Calculated properties

| formula | symmetry | case | method | remark | result |
|---|---|---|---|---|---|
| non-crystalline In–Ga–Zn oxide with [In]:[Ga]:[Zn] = 1:3:6 | - | Ga atom (bonded to 4 O; 3.03 Å from the defect) at interstitial H (charge -1; as H on metal; nearest metals Ga at 1.6 Å, In at 2.4 Å, Zn at 2.9 Å, Ga at 2.9 Å and Ga at 3.0 Å) | r2SCAN | such values missed their lab check; a learned potential made the glass; usually not the lowest form at this charge | ⁷¹Ga QCC (C_Q) -28.0 MHz; quadrupolar asymmetry parameter ηQ 0.63 |
| molybdenum vacancy in free-standing single-layer 2H-MoTe2 | - | - | rev-vdW-DF2 | not checked against measurements | E^f[D^0] with bcc Mo as the Mo reservoir 3.82 eV; zero-charge formation energy in Mo-rich growth conditions 3.82 eV; zero-charge formation energy in Te-rich growth conditions 3.29 eV |
| gaseous MoF4(OH) | - | name: tetrafluoro(hydroxo)molybdenum | binary-encounter-Bethe (BEB) theory on Hartree-Fock orbitals with an ωB97M-V threshold | not checked against measurements; Hartree-Fock's electronic state may differ from DFT's | maximum total electron-impact ionization cross section 8.62 Å²; electron energy E_max at peak ionization cross section 120 eV |
| monoclinic ZrO2 | P21/c | interstitial Sn, in the lowest form on its migration path | r2SCAN | a rival form or path lies close; not checked against measurements | V_rel (q = 0) 20.7 Å³ |
| low-density amorphous InGaZnO4 (mass density 4.75 g/cm³) containing an H_i defect | - | - | HSE06 | a learned potential made the glass; not checked against measurements; the RPA puts such levels lower in energy; some of its traps are shallow in r2SCAN, and may ionise in a larger cell | standard deviation of the (+1/-1) charge transition level over sites 0.20 eV; transition energy E(+1/-1), standard deviation over sites, after any downhill jump in each charge state 0.19 eV |
| the gas-phase dissociation CHF2CF2 → CHF2CF + F | - | parent molecule: 1,1,2,2-tetrafluoroethyl radical | B2GP-PLYP-D3(BJ)//ωB97X-D3(BJ) | not checked against measurements | BDE(0 K) 4.82 eV |
| reaction Mo(N(CH3)2)4* + O* → Mo(CH3NCH2)(N(CH3)2)3* + OH* on Mo(321) | - | - | harmonic transition-state theory on r²SCAN+rVV10//rev-vdW-DF2 | the same calculation in rev-vdW-DF2 missed its lab check on barriers | log10 of the forward rate coefficient in s⁻¹ per surface site at 200 °C, for unit coverages of the reactants 3.0; log10 of the forward rate coefficient in s⁻¹ per surface site at 300 °C, for unit coverages of the reactants 4.9; log10 of the forward rate coefficient in s⁻¹ per surface site at 400 °C, for unit coverages of the reactants 6.2; log10 of the reverse rate coefficient in s⁻¹ per surface site at 300 °C, for unit coverages of the reacting species 3.8 |
| *RuF5 + *AlCl3 → *AlCl3F + *RuF4 on Al-terminated RuAl(100) | - | - | rev-vdW-DF2 | this method puts whole depositions too far uphill | surface reaction energy ΔE, each adsorbate in its own cell -2.20 eV |
| dissociative electron attachment to gas-phase WF3Cl3 yielding WF2Cl3⁻ + F | - | - | CCSD(T)//ωB97X-D3(BJ) | not checked against measurements; some of this molecule's thresholds have a large triples correction | thermochemical threshold Eth(0 K) 0.93 eV |
| RuOF4(a) → RuOF3(a) + F(a) on the Ru(0001) facet | - | - | r²SCAN+rVV10//rev-vdW-DF2 | the same calculation in rev-vdW-DF2 missed its lab check | forward barrier Ea,fwd, referenced to the adsorbed reactant 0.31 eV; transition-state energy relative to the gas-phase reactant -5.10 eV |
| ZrHfO4 | No. 7 | Va_O-Va_O, polar orthorhombic phase, Hf and Zr in alternate (001) planes, charge +1, spin 1/2, on the O site with 1 Hf and 2 Zr at a mean 2.11 Å and the O site with 2 Hf and 2 Zr at a mean 2.19 Å, about C1 symmetry, nucleus: Hf with 6 O at 2.03 to 2.24 Å, 3.91 Å from the atom with the most spin | DD-PBE0 on HSE06 geometries | the isotropic part lacks core polarization | isotropic hyperfine coupling constant of ¹⁷⁷Hf 87.1 MHz; ¹⁷⁷Hf anisotropic hyperfine parameter b (A∥ = a + 2b) 7.55 MHz |
| bixbyite In2O3 | - | Fe_i defect, best-case growth conditions for incorporation, μ_Fe = 0 eV with the elemental standard state as zero | r²SCAN with HSE06 band edges | a lower state may be missing; an unsure finite-size correction; not checked against measurements | defect formation energy at the valence band maximum (q = +4) -4.76 eV; defect formation energy at the valence band maximum (q = +3) -4.47 eV; formation energy with the Fermi level at midgap -0.56 eV |
| two-atom system of uncharged Si and V in free space | - | lowest state found, referenced to the free atoms | scalar-relativistic Hartree-Fock | not checked against measurements | interatomic potential energy U(r) at r = 0.45 Å 943.7 eV; interatomic potential energy U(r) at r = 0.5 Å 702.8 eV; interatomic potential energy U(r) at r = 0.6 Å 422.0 eV; interatomic potential energy U(r) at r = 0.7 Å 272.0 eV; interatomic potential energy U(r) at r = 0.8 Å 177.2 eV; interatomic potential energy U(r) at r = 0.9 Å 112.1 eV |
| Mo-terminated A15 Mo3Al(110) with a flat, clean surface | - | cut with its top layer 0.87 Å above the next (Mo) layer, termination variant 1, primitive surface cell | r²SCAN + Boltzmann transport | this method missed its lab check on pure metals | degree of diffuse electron scattering, 1 - p (0 when purely specular) 0.215; Δρ·d per surface, thick-film limit, averaged over current directions 4.95 μΩ cm nm; thickness-normalized surface resistivity contribution, Δρ·t per surface, thick film, [001] current direction 4.40 μΩ cm nm; thickness-normalized surface resistivity contribution, Δρ·t per surface, thick film, [1-10] current direction 5.52 μΩ cm nm; 1 - p, unrelaxed (0 for a specular surface) 0.212; thickness-normalized surface resistivity contribution, Δρ·t per surface, thick film, hypothetical perfectly diffuse surface 23.09 μΩ cm nm |
| Si substituting for Co at the Σ9 (221)[1-10] symmetric tilt grain boundary in fluorite CoSi2 | - | antisite coverage of 1 atom per 1.27 nm² | r2SCAN | not checked against measurements | solute segregation energy to the energetically preferred site from a substitutional site in bulk CoSi2 (negative if bound) -0.22 eV |
| GaN | - | B_Ga defect, charge +1, spin 1/2, about C3v symmetry, nucleus: Ga with 4 N at 1.93 to 2.05 Å, 5.2 Å from the atom with the most spin, mean of 3 alike | HSE06 | the isotropic part lacks core polarization | ⁶⁹Ga A-tensor eigenvalue of least magnitude -5.19 MHz; middle principal value of A(⁶⁹Ga) by magnitude -8.30 MHz; ⁶⁹Ga A-tensor eigenvalue of largest magnitude -8.36 MHz |
| α-cristobalite SiO2(101) surface with 4.9 single silanol groups per nm² | - | Al atom (in CH3AlCl; bonded to C and Cl, and to 2 O of the surface) of the adsorbed product of the step O-H* + AlMe2Cl → O-AlMeCl* + CH4, areal coverage of 0.61 per square nanometer | HSE06 ΔSCF on r²SCAN+rVV10 geometries | its lab check passed, but had no case like this; its calibration, in a metal, may not carry over; the product may have lower forms | Al 2p3/2 BE (vs. E_vac of the adsorbate-free surface, one-point calibration to experiment) 80.00 eV |
| 3C-SiC | No. 216 | Fe_C defect, neutral, Fe relaxed off-center, resembling a vacancy-interstitial pair | r²SCAN + T-matrix and Boltzmann transport | this method missed its lab check; may not be converged in the phonon mesh | defect concentration for a 10% reduction in lattice thermal conductivity at 300 K 2.4e+18 cm^-3; defect concentration for a 50% reduction in lattice thermal conductivity at 300 K 4.1e+19 cm^-3 |
| polar o-phase (Pca21) HfO2 (110) film with 8 layers of metal ions and vacuum on both sides | - | top and bottom surfaces each with 3 NH replacing oxygen per 36 Å² cell, polar direction c | r²SCAN+rVV10 | not checked against measurements | surface energy per unit area (mean of both faces, relative to the crystal and free NH3 and H2O at 0 K) 3.51 J/m²; ΔE vs. bulk m-phase (P21/c) and free NH3 and H2O at 0 K 1043.5 meV per cation; E_rel of the parent crystal (reference: bulk monoclinic P21/c) 44.8 meV per cation; reaction energy relative to the bare film per O replaced by NH, with NH3 consumed and H2O released (negative if favorable) 1.089 eV |
| ZnO | - | C_O defect | G₀W₀@r²SCAN + r²SCAN relaxation energies | an unsure finite-size correction; the host's gap may be too narrow; not converged with the cell's size; not checked against measurements | (4+/3+) thermodynamic transition level above the valence band edge 0.72 eV |
| two-atom system of uncharged Fe and Lu in free space | - | lowest state found, referenced to the free atoms | scalar-relativistic Hartree-Fock | not checked against measurements | interatomic potential energy U(r) at r = 1.3 Å 33.13 eV; interatomic potential energy U(r) at r = 1.4 Å 22.43 eV; interatomic potential energy U(r) at r = 1.5 Å 15.65 eV; interatomic potential energy U(r) at r = 1.6 Å 11.33 eV; interatomic potential energy U(r) at r = 1.8 Å 6.357 eV; interatomic potential energy U(r) at r = 2 Å 3.356 eV |
| Mo(100) substrate with a pseudomorphic V coating | - | - | PBEsol | the same calculation in r2SCAN+rVV10 missed its lab check on wetting; the program warned about an electronic state | mean adatom binding energy in the first ML, gas-phase atom reference (positive = bound) 6.42 eV |
| pristine Cu(111) | - | reaction HfCp(NMe2)3 → C11H22HfN3* + H* (by C-H scission; HfCp(NMe2)3 = (cyclopentadienyl)tris(dimethylamido)hafnium) at a full inhibitor layer of 1,3-dimethylimidazol-2-ylidene (bound by IMe → C5H7N2* + ½ H2; 3.4 per nm²), less one molecule per cell,, surface cell area 1.48 nm², p = 10 Pa | transition-state theory on rev-vdW-DF2//r²SCAN+rVV10 | not checked against measurements; a higher saddle may lie on the way; a product has no bond to the surface, and might desorb; an unconfirmed saddle; the inhibitors move aside, over an unknown barrier; with estimated vibrations | log10 of the reverse rate constant in s⁻¹ at 250 °C 9.2 |
| gas-phase reaction SnMe3(OiPr) → SnHMe3 + Me2CO | - | - | PBE0-D3(BJ) | not checked against measurements | ΔH_298K for the reaction 81.4 kJ/mol; reaction entropy at a temperature of 298 K and a pressure of 1 bar 167 J/(mol K) |